DFT results

Mg$_\text{Al}$ in alpha-Al$_{2}$O$_{3}$ (R-3c, rhombohedral) (charge +1, spin 1, about C1 symmetry, nucleus: Al with 6 O at 1.83 to 1.99 Å, 6.31 Å from the atom with the most spin) was studied in DD-PBE0 on HSE06 geometries, where its quadrupole coupling eQVzz/h of ²⁷Al equals -2.53 MHz and its net spin on the atom (in its Voronoi cell) equals -0.009 electrons.